First-principles data

1. Cd$_2$SSe [P4/nmm], (1 0 0) face, 6.0 Å film: PET-OMat-S (machine-learned potential) surface energy 0.56 J/m2